First-principles data

Crystal & Space group & System & Theory & Remark & Result \\
\hline
Ge-Ge bond cleavage in GeF$_3$-GeH$_3$ (a cluster model of germanium) by OH⁻ in aqueous solution & - & 3 further explicit waters, etchant at 1 mol/L, associative path & r²SCAN-D4/SMD//B3LYP-D4 & this method missed its lab check & Gibbs energy of the reactant complex relative to the separated reactants (25 °C) 31.5 kJ/mol; Gibbs energy of the intermediate relative to the separated reactants (adduct, 25 °C) -65.1 kJ/mol; Gibbs energy of the second transition state relative to the separated reactants (Ge-O forms, Ge-Ge breaks and H transfer, 25 °C) 60.1 kJ/mol; Gibbs energy of the product complex relative to the separated reactants (25 °C) -74.6 kJ/mol \\
2H-aluminum nitride & - & Mn dopant on an Al site (MnAl), charge -1, 5 unpaired electrons, no free-carrier scattering, averaged over directions & r²SCAN + T-matrix and Boltzmann transport & this method missed its lab check on dopants that give free carriers; the defect's scattering is probably a little low; leaves out scattering by the defect's spin or reorientation & lattice thermal conductivity at 300 K (1e17 defects/cm³) 344 W/(m K); lattice thermal conductivity at 300 K (1e18 defects/cm³) 337 W/(m K); lattice thermal conductivity at 300 K (1e19 defects/cm³) 291 W/(m K); lattice thermal conductivity at 300 K (1e20 defects/cm³) 171 W/(m K); lattice thermal conductivity at 300 K (1e21 defects/cm³) 66.8 W/(m K) \\
ZnO (P63mc) with Hf on 2.08% of the Zn sites (8.8×10²⁰ cm⁻³) & - & periodic array of neutral dopants, at the undoped r2SCAN lattice, no spin-orbit coupling & LAK on r²SCAN geometries & the same calculation in HSE06 missed its lab check & optical effective mass along c (undoped host with as many electrons in rigid bands) 0.508 m_e; optical effective mass perpendicular to c (undoped host with as many electrons in rigid bands) 0.526 m_e \\
TiSi & Pnma & randomly placed Ti vacancies, 6.2 per 100 lattice sites, or 12% of the Ti sites & r²SCAN on PBEsol geometries & - & density of states at the Fermi level 0.49 states/(eV atom) \\